{"compound": "CaNbVO₆", "space_group": "No. 8", "method": "DFT (LDA)", "remark": "doubtful: it includes the strain energy of another functional's geometry", "excess enthalpy over a mechanical mixture of C2/m CaV₂O₆ and C2/m CaNb₂O₆ [meV atom⁻¹]": 5.941}
{"compound": "VMoIr₆", "space_group": "No. 187", "method": "v2-sregTM", "density of states N(E) averaged over approximately EF ± 0.4 eV [states/eV per atom]": 0.543}
{"compound": "TiRuSi", "space_group": "No. 62", "method": "r2SCAN+SOC", "density of states N(E) averaged over approximately EF ± 0.4 eV [states/eV per atom]": 0.446}
{"compound": "alpha-SrTa₂O₆", "system": "Re_{Ta} center, 1 in 8", "method": "DSH", "remark": "doubtful", "calculated max. energy gap near EF [eV]": 2.718, "observed": "undoped SrTa2O6 (orthorhombic, Pnma): band gap 4.4 eV"}
{"compound": "1T-TiS2", "space_group": "P-3m1", "system": "Ni substituting for Ti, 1 in 9", "method": "PBE0", "calculated max. energy gap near EF [eV]": 1.202, "calculated HOMO-LUMO gap [eV]": 1.202, "observed": "undoped TiS2 (P-3m1): band gap 0.2 eV (approximate, degenerate semiconductor)"}
{"compound": "EuRu₂P₂", "space_group": "No. 139", "method": "BEEF-vdW", "density of states N(E) averaged over approximately EF ± 0.4 eV [states/eV per atom]": 1.051, "spin polarization P close to the Fermi level [%]": 68.58, "largest single-site spin moment (m_max) [μB]": 6.516}
{"compound": "(100) Rh₂Pd surface", "space_group": "No. 139", "system": "6.7 Å film", "method": "DFT-r2SCAN", "nearest-neighbor distance averaged over all atoms [Å]": 2.603, "slab thickness between the outermost nuclei [Å]": 5.356, "minimum nearest-neighbour distance [Å]": 2.567}
{"compound": "Cu₃PSe₄", "space_group": "No. 31", "system": "Pb_{Cu} center (site 1 of 2), 1 in 12", "method": "DFT-HSE06", "remark": "doubtful: it includes the strain energy of another functional's geometry", "substitution energy [eV]": 1.28}
{"compound": "PbCdSn₂Te₄", "space_group": "No. 74", "method": "DFT-HSE06", "remark": "doubtful: it includes the strain energy of another functional's geometry", "formation energy from the elements [eV/atom]": -0.33}
{"compound": "LaTaN₂O", "space_group": "No. 26", "method": "r2SCAN+D3(BJ)", "calculated max. energy gap near EF [eV]": 1.522, "calculated HOMO-LUMO gap [eV]": 1.522, "observed": "LaTaN2O (perovskite): optical gap 2.0 eV (powder, 298 K, diffuse reflectance onset)"}
{"compound": "NaMgSO4F", "space_group": "C2/c", "system": "neutral O vacancy (site 1 of 2), 32-atom cell, from the pure elements", "method": "DFT-HSE06", "remark": "doubtful: it includes the strain energy of another functional's geometry", "ΔEf [eV]": 3.33}
{"compound": "B8 AlAs", "system": "Ge_{Al} center, 1 in 24", "method": "DFT-r2SCAN", "density of states N(E) averaged over approximately EF ± 0.4 eV [states/eV per atom]": 0.198}
{"compound": "Ca8Sb5Te", "space_group": "I-4", "system": "As substituting for Sb (site 1 of 2), 1 in 10", "method": "LAK", "remark": "doubtful: it includes the strain energy of another functional's geometry", "substitution energy [eV]": -0.31}
{"compound": "(001) Au₅Cu₆Zn surface", "space_group": "No. 71", "system": "11.8 Å film", "method": "DFT-r2SCAN", "E_surf [J/m2]": 1.25}
{"compound": "Ba2TeH2", "space_group": "I4/mmm", "method": "DFT (LDA)", "bulk elastic modulus [GPa]": 40}
{"compound": "(101̄0) Sc₃AgAl₃Ge₂ surface", "space_group": "No. 189", "system": "5.8 Å film", "method": "vdW-DF3-opt2", "density of states N(E) averaged over approximately EF ± 0.2 eV [states/eV per atom]": 0.316}